{"formula": "Nb2CN", "sg": "Imma, #74", "xc": "LDA", "remark": "doubtful: it includes the strain energy of another functional's geometry", "energy relative to the P4/nmm ordering [meV/atom]": -14.06}
{"formula": "Ca2TeSe", "sg": "P4/mmm, #123", "xc": "PBE+D3(BJ)", "energy relative to the P4/nmm ordering [meV/atom]": 0.395}
{"formula": "BaSrHfZrO6", "sg": "P42/mmc, #131", "xc": "GGA-PBEsol", "energy relative to the P4/nmm ordering [meV/atom]": 1.963}
{"formula": "PdAu", "sg": "I4/mmm, #139", "xc": "WC", "remark": "doubtful: it includes the strain energy of another functional's geometry", "energy relative to the P4/nmm ordering [meV/atom]": -17.11}
{"formula": "SnGeO2", "sg": "I4mm, #107", "xc": "MACE-MPA-0 (machine-learned potential)", "remark": "doubtful: it includes the strain energy of another functional's geometry", "energy relative to the P4/nmm ordering [meV/atom]": -3.482}